DFT results

Formula, Symmetry, System, Functional, Remark, Result
Si–Ge bond cleavage in Si(OH)3-GeH3 (SiGe cluster model) by OH⁻ and N(CH3)4⁺ in aqueous solution, -, "3 further explicit waters, etchant at 1 mol/L, its parts already together, associative path", B3LYP-D4/C-PCM, this method missed its lab check; ωB97M-V's barriers for Ge and SiGe are far above those from measured etch rates, Gibbs energy rise at 25 °C (between the two points that set ωB97M-V's barrier) 73.9 kJ/mol
Si(100)-(2×1):H with one H bonded to each Si of every dimer, -, "band of the C-H stretch of CH2 bonded to C and N (the 3rd highest in wavenumber of 4 such; one mode per cell) at the reacting site after the step Si-H* + Hf(NEt2)4 → Si-Hf(NEt2)3* + HNEt2, 1.2 nm² cell", GGA-PBEsol, the product may have lower forms, mean length of the stretching bonds 1.128 Å
β-Ga2O3, No. 12, "vacancy–hafnium complex (VGa–HfGa), on the Ga site with 4 O neighbours at a mean 1.84 Å and the Ga site with 4 O neighbours at a mean 1.84 Å, net spin 1 μB at charge -1 and 0 μB at charge -2, in a metastable form at charge -1", HISS + one-dimensional multiphonon theory with HSE06 coupling, "it has rearranged away from the named sites; one charge is never the lowest (negative U); such values missed their lab check badly, and real capture can be far faster", direct multiphonon capture cross-section at 300 K (electron capture at charge -1) 1.5e-22 cm²
reaction Ir(MeCp)(chd)* → Ir(MeCp)* + chd* on Ir(111) precovered with 5.6 NH per nm², -, "1.61 nm² cell, chd: 1,3-cyclohexadiene", optB88-vdW//rev-vdW-DF2, "the same calculation in rev-vdW-DF2 missed its lab check on clean surfaces' barriers; the layer has a lower arrangement that the search missed; the search may have missed a lower arrangement of the layer; a lower path, on which other bonds change too, may exist; DFT didn't follow the whole path", activation barrier from the adsorbed reactant 1.78 eV; energy of the transition state relative to the gas-phase reactant 0.58 eV
an O vacancy near the interface of amorphous SiO2 on monolayer MoS2, -, "5.1 Å into the amorphous SiO2 from interface 1, at a site bonded to 2 Si", HISS, one site in one model; shallow levels aren't counted, stable charge with the Fermi level at the VBM of monolayer MoS2 2 e; stable charge with the Fermi level at the CBM of monolayer MoS2 0.00 e
InGaZnO4, No. 10, "tungsten–lithium complex (WIn–LiZn), Ga and Zn ordered in rows, charge 0, spin 1, on the In site with 6 O at a mean 2.19 Å, about C1 symmetry, nucleus: In with 6 O at 2.14 to 2.23 Å, 3.33 Å from the atom with the most spin, mean of 2 alike", HSE, sensitive to the k-mesh, quadrupole coupling eQVzz/h of ¹¹⁵In 155 MHz; field-gradient asymmetry η 0.61; net spin on the atom (in its Voronoi cell) 0.017 electrons; net s spin on the atom (in its PAW sphere) 0.016 electrons; net p spin on the atom (in its PAW sphere) 0.004 electrons; net d spin on the atom (in its PAW sphere) 0.001 electrons
an O vacancy near the interface of amorphous SiO2 on amorphous InGaZnO4 (model 2), -, 1.7 Å into the amorphous SiO2 from interface 1, HISS, one site in one model; a metastable level in HSE06; a nearby site is lower; a lower state of another sort isn't counted; includes a wider rearrangement of the stack; the same calculation in HSE06 missed its lab check, transition level above valence band of amorphous InGaZnO4 (+2/+1) 2.99 eV
wet-etch step in which aqueous OH⁻ breaks the Si-H bond of the silicon model cluster Si(SiH3)2(OH)-H, -, "3 further explicit waters, etchant at 1 mol/L, associative path", ωB97M-V/SMD//B3LYP-D4, "this method missed its lab check; the change with temperature is unreliable; rough, as its top isn't a saddle", "log10 of the Eyring rate per bond in s⁻¹ (80 °C, 1 mol/L of etchant) 5.2"
(100) slab in vacuum with 7 cation layers cleaved from bulk rock-salt MgO (space group Fm-3m), -, "3×3 cell, bare, doped with 1 Ca for Mg per 79 Å² cell, dopants in the outermost cation layer", r2SCAN+rVV10, not checked against measurements, mean change on doping in the bond vectors of cation layer 7 (counted from the face near the dopants) 0.00 Å
Ru(0001) surface with a 1/4 ML p(2×2) oxygen adlayer in hcp hollow sites, -, "N atom (bonded to 2 C and Si, and to Ru of the surface) of intact adsorbed SiH2(NEt2)2, coverage 0.57 per nm²", RPBE ΔSCF on r2SCAN+rVV10 geometries, "its lab check passed, but had no case like this; partly dissociated, with a bond stretched by over 18%; at best metastable, as a reacted form is lower; a bond of the surface opens", "core-level N 1s binding energy (from the Fermi level, calibrated to one measured line) 398.58 eV"
TS of the protolysis AlH(CH3)2(g) + PH3(g) → Al(CH3)2(PH2)(g) + H2(g), -, singlet path, ωB97X-D3(BJ), -, H-H distance (forming bond) 1.13 Å; H-H Mayer bond order (forming bond) 0.30
"sphalerite-structure ZnO:(Na,Sc) with 8.33 at.% Na and 8.33 at.% Sc relative to all cations", -, "stress-free, one quasi-random Zn40Na4Sc4O48 cell", r2SCAN+rVV10, -, effective coordination number of O 3.9; mean bond length of O 1.977 Å